Calculated properties

When the etch step (*Si)2SiF2 + Cl2(g) → (*Si)SiClF2 + *SiCl (Cl2 breaking the Si-Si back bond; once the site has reacted with 1 F2) on Si(100)(2×1) with two F atoms per dimer (one on each Si) (simulation box with 1.18 nm² in-plane area) is calculated with HSE06-D3(BJ)//r2SCAN+rVV10 (remark: r2SCAN+rVV10 missed its lab check on barriers; a lower path may exist; for an etchant aimed at that atom, though a free one may go elsewhere; the molecule's second half may instead land elsewhere or escape), the Ea (reverse) is 3.10 eV.
We ran rev-vdW-DF2//r2SCAN+rVV10 on the etch step (*Ge)SiCl3 + *Ge-Cl → *Ge + *Ge + SiCl4(g) (SiCl4 leaving, with a neighbour's Cl; once the site has reacted with 2 Cl2) on Si0.5Ge0.5(100)-2×1 with one Cl saturating the dangling bond of each dimer atom (at the Si that starts bonded to Cl at 2.07, Cl at 2.07, Cl at 2.08, Cl at 2.68 and Ge at 2.55 Å, whose 2.55 Å bond breaks, 1.22 nm² cell) (remark: r2SCAN+rVV10 missed its lab check on barriers; includes the strain of a crowded layer; may include the relief of strain in an etched pit; one random arrangement of the alloy) and found that its reverse activation barrier with respect to the adsorbed final state is 2.13 eV.
When the etch step (*O)3Si(NH2) + HF(g) + NH3(g) → (*O)2SiF(NH2) + *OH + NH3(g) (HF breaking the Si-O back bond, with NH3 as the proton's relay) on α-cristobalite SiO2(101) surface with 4.9 NH2 groups per nm² (simulation box with 1.63 nm² in-plane area) is calculated with RPBE//r2SCAN+rVV10 (remark: r2SCAN+rVV10 missed its lab check on barriers; the surface is metastable, as it has a lower form), the reverse activation barrier with respect to the adsorbed final state is 0.12 eV.
We ran HSE06-D3(BJ)//r2SCAN+rVV10 on the etch step (*Ge)GeF3 + HF(g) → *GeH + GeF4(g) (HF breaking the last Ge-Ge back bond; once the site has reacted with 2 HF) on H-Ge(111) surface with each top Ge atom singly terminated (simulation box with 1.25 nm² in-plane area) (remark: r2SCAN+rVV10 missed its lab check on barriers; a barrierless path may exist; may include the relief of strain in an etched pit; other bonds change too) and found that its reverse activation barrier with respect to the adsorbed final state is 0.83 eV.